Computed values

| Formula | Symmetry | Case | Theory | Remark | Result |
|---|---|---|---|---|---|
| Si: the Si(001) surface with 3 N and 2 H added, structure 66cdfc | - | - | Our DFT code (PBEsol) | - | energy from the start -2.76 eV |
| orthorhombic Ca3AlN3 | Pnma | - | r2SCAN | - | formation energy -1.16 eV/atom |
| trigonal NaLiTiF6 | P312 | - | r2SCAN+rVV10 | - | density-of-states mass of the electrons 38.99 mₑ; electron mass in the lightest direction 37.35 mₑ; electrons' distance to the next band at their edge 0.13 eV; density-of-states mass of the holes 36.33 mₑ; hole mass in the lightest direction 14.49 mₑ; hole mass in the heaviest direction 48.77 mₑ |
| hexagonal LiReIr2 | P-6m2 | (0001) face | PBE | - | work function 2.33 eV |
| rhombohedral Ti3Ta2Ga2C4 | R-3m | compare: mixture | RPBE | - | volume in RPBE 13.04 Å³ per atom; formation energy in RPBE -0.659 eV per atom |
| monoclinic Li4Re4O7SF16 | Pm | - | HSE06 | - | calculated band gap 2.85 eV |
| CaAl4 | I4/mmm | - | PBE | - | volume 21.3 Å³/atom |
| tetragonal Ba2SbH | P4/nmm | (1 1 1) face | r2SCAN+rVV10 | - | surface energy 0.59 J/m2 |
| ZrO2: monoclinic ZrO2 with 2 Cl and 1 F added, and 2 O removed, in charge state +1, structure 95081c | - | - | Our DFT code (PBEsol) | - | energy from the start -0.61 eV |
| monoclinic CuNbF6 | C2/m | - | r2SCAN | - | formation energy -2.81 eV/atom |
| MoSe2: monolayer MoSe2 with 1 Mo, 1 Ti and 1 H added, structure ae6e63 | - | - | r2SCAN | - | energy from the start -2.43 eV |
| orthorhombic HfTa2C3 | Immm | - | r2SCAN | - | formation energy -0.85 eV/atom |
| orthorhombic NaSi(CN2)N | Pca21 | - | r2SCAN | - | calculated band gap 4.68 eV |
| ScAg2Al | Fm-3m | (331) surface | r2SCAN+rVV10 | - | surface energy 1.59 J/m2 |
| magnesium-doped CuInSe2 with a dopant concentration of 10^19 cm⁻³, grown at 850 °C with anion and copper shares of 1 and 1 respectively | - | - | VASP (PBEsol with hybrid band edges) | - | acceptor level 0.0386 eV; log10 of the compensating charge per cm³ 20.71; supersaturation -0.587 eV |
| Zn4P6N12S | I-43m | ion: Ag, by: interstitial | the learned potential PET-MAD (on structures that it relaxed and DFT didn't) | - | migration barrier for interstitial Ag, by a learned potential 2.42 eV; migration barrier for interstitial Ag in all three directions, by a learned potential 2.42 eV |
| orthorhombic TaWMo | Fmm2 | - | r2SCAN+rVV10 | - | magnetic moment 0.00 μB/atom |
| Li2CaSiO4 | I-42m | - | r2SCAN | - | hole self-trapping energy 0.71 eV; depth of the self-trapped hole's level 2.18 eV |
| monoclinic BaPr3Ni4 | P2/c | (0 1 0) face, nonmagnetic calculation | r2SCAN | - | work function 2.16 eV |
| K6CuBiO2 | C2/m | (100) surface | r2SCAN+rVV10 | - | ionisation energy by the slab's functional 1.89 eV; electron affinity by the slab's functional 0.93 eV |
| orthorhombic LaPdSi2 | Cmcm | - | PBE | - | magnetic moment 0.00 μB/atom |
| tetragonal Cs2PtH4 | P42/mnm | - | r2SCAN+rVV10 | - | volume 23.1 Å³/atom |
| Ba4Sr2Al9 | R-3m | interstitial H | r2SCAN | - | binding energy of one added H atom 0.64 eV; volume that one added H atom takes up -4.1 Å³; change of the cell's net moment with one H atom added 0.00 μB |
| rhombohedral Ti2Ta4Al2C5 | R-3m | - | r2SCAN | - | volume 12.4 Å³/atom |
| Te–Ga in 1.9 µm of silicon, doped to 2e14 cm⁻³ | - | - | drift-diffusion with capture rates from HSE06-corrected PBE levels and PBE couplings | - | log10 of the dark current -22.2 A/cm² |
| SiO2 with the LAU topology at 393 K and 4 bar | - | 20% Xe/Kr feed, P_des = 0.02 bar | VASP (rev-vdW-DF2) | - | working capacity 0.888 mmol/g; share released 89.4 % |
| rhombohedral CaLaNi4 | R-3m | - | r2SCAN | - | volume 15.6 Å³/atom |
| NiCuAl2 | Fm-3m | - | PBE | - | magnetic moment 0.00 μB/atom |
| Si(111) terminated with 2/3 CH3 and 1/3 Br under −2% strain | - | - | VASP (PBE) | counted from the hydrogen-terminated face | added surface stress -0.603 N/m |
| CuGa | P6/mmm | (0001) surface | learned potential, on a structure that it relaxed and DFT didn't | - | adsorption energy of H by a learned potential, on a structure that it relaxed and DFT didn't -0.06 eV; adsorption energy of CH3 by a learned potential, on a structure that it relaxed and DFT didn't 0.75 eV; adsorption energy of H less that of CH3 by a learned potential, on a structure that it relaxed and DFT didn't -0.81 eV |
| orthorhombic ScRhGe | Pnma | - | r2SCAN | - | formation energy -1.05 eV/atom |
| monoclinic WS3 | P21/m | (1 0 -1) face | r2SCAN+rVV10 | - | surface energy 0.17 J/m2 |